{"formula": "cadmium sulfide", "sg": "#216", "case": "in tension along [100], other stresses relaxed", "xc": "r²SCAN", "remark": "not checked against measurements; in r2SCAN an instability sets in before the peak", "engineering tensile strain at the peak stress [%]": 52.5}